| crystal | symmetry | case | method | EA [eV] | experiment |
|---|---|---|---|---|---|
| theta-Al2O3 | C2/m | (100) surface, 17.4 Å film | rev-vdW-DF2 | 2.71 | Al2O3 (phase not stated): electron affinity = 1.35 eV |